Simulation summary

[r2SCAN meta-GGA] Nb₃C (Pmmn, no. 59), dilute-limit Ta incorporation: solution energy of Ta = -0.10 eV, heat of solution of tantalum at its solubility limit = 0.06 eV, Ta-induced volume change per dopant atom = -0.1 Å3
[r2SCAN meta-GGA] HfZr2N3 (P-3m1), dilute Ta solute: solution energy of Ta = -0.97 eV, heat of solution of tantalum at its solubility limit = 0.55 eV, Ta-induced volume change per dopant atom = -2.3 Å3
[r2SCAN meta-GGA] HfZr₃N₂ (P-3m1, no. 164), dilute-limit Ta incorporation: solution energy of Ta = 0.48 eV, heat of solution of tantalum at its solubility limit = 0.48 eV, Ta-induced volume change per dopant atom = -4.3 Å3
[r2SCAN meta-GGA] Ti4N5 (I4/m), dilute Ta solute: solution energy of Ta = -3.31 eV, heat of solution of tantalum at its solubility limit = 0.09 eV, Ta-induced volume change per dopant atom = 2.8 Å3
[r2SCAN meta-GGA] Ga₂Ti₅N₃ (R-3m, no. 166), dilute-limit Ta incorporation: solution energy of Ta = -0.13 eV, heat of solution of tantalum at its solubility limit = 0.39 eV, Ta-induced volume change per dopant atom = 1.0 Å3
[r2SCAN meta-GGA] Nb₃B₄ (Immm, no. 71), dilute-limit Ta incorporation: solution energy of Ta = -1.23 eV, heat of solution of tantalum at its solubility limit = -0.01 eV, Ta-induced volume change per dopant atom = -0.3 Å3
[r2SCAN meta-GGA] CuAl2-type dichromium boride, dilute-limit Ta incorporation: solution energy of Ta = 0.31 eV, heat of solution of tantalum at its solubility limit = 1.34 eV, Ta-induced volume change per dopant atom = 7.4 Å3
[r2SCAN meta-GGA] Hf₂Zr₂N₃ (C2/m, no. 12), dilute-limit Ta incorporation: solution energy of Ta = 0.86 eV, heat of solution of tantalum at its solubility limit = 0.86 eV, Ta-induced volume change per dopant atom = -3.1 Å3